DFT results

At the CAM-B3LYP level, W3S2Se2Te2 (P3m1) (under 0.5 GPa pressure) (remark: doubtful: the step to a band edge, which was taken from another method's bands, may not hold here) shows a calculated smallest direct gap of 4.560 eV.
At the DFT-HSE06 level, MgPb4Se4Te (I4mm) shows a calculated smallest direct gap of 0.885 eV.